SnSiO4 (space group I41/amd), neutral Si vacancy, 36-atom cell by GGA-PBE → total magnetization of the cell 4 μB, largest on-site spin moment 0.696 μB
Hf2ZrS3Se3, neutral Se vacancy (next to 1 Hf and 2 Zr) in a sheet, 27-atom cell by GGA-PBEsol (remark: doubtful) → total magnetization of the cell 0.222 μB, largest on-site spin moment 0.078 μB
LiO4Br, Se on the Br site (SeBr) in a sheet, 1 in 4 by GGA-PBE → total magnetization of the cell 1 μB, largest on-site spin moment 0.137 μB
Ge3Si (space group P3m1, no. 156), neutral Si vacancy defect (VSi), 36-atom cell by HSE → total magnetization of the cell 0.000 μB, largest on-site spin moment 0.000 μB
LiVF3 (space group R3c, no. 161), Ti on the vanadium site (Ti_V), 25% Ti by PBEsol+U → total magnetization of the cell 11 μB, largest on-site spin moment 2.754 μB
ScGa3Al2N6 (space group P3m1, no. 156), Sn on the Al site (SnAl) (site 2 of 2), 16.7% Sn by DFT-LDA (remark: doubtful) → total magnetization of the cell 0.217 μB, largest on-site spin moment 0.058 μB
K2MnTe2 (space group C2/c), Ag substituting for Mn, 1 in 6 by GGA-PBE → total magnetization of the cell 24 μB, largest on-site spin moment 4.163 μB
MoCrS2Se2 (space group P3m1), I substituting for Se (next to 3 Mo), 12.5% I by PBE+D3(BJ) (remark: doubtful: the moment doesn't fit the electron count, so bands are partly filled on this k-mesh) → total magnetization of the cell 0.648 μB, largest on-site spin moment 0.197 μB
Si5GeN8 (space group Pm, no. 6), neutral N vacancy defect (VN) (site 2 of 8), 28-atom cell by GGA-PBE → total magnetization of the cell 1 μB, largest on-site spin moment 0.630 μB
kyanite (Al2SiO5), neutral Al vacancy defect (VAl) (site 3 of 4), 32-atom cell by r²SCAN+D4 → total magnetization of the cell 3 μB, largest on-site spin moment 0.459 μB
In4P2AsSb (space group R3m), neutral P vacancy (site 2 of 2), 32-atom cell by HSE (remark: doubtful) → total magnetization of the cell 0.245 μB, largest on-site spin moment 0.030 μB
Ti2NbCo8Al (space group Pmm2, no. 25), Cu on the Co site (CuCo) (site 2 of 4), 1 in 16 by GGA-PBEsol (remark: doubtful) → total magnetization of the cell 0.163 μB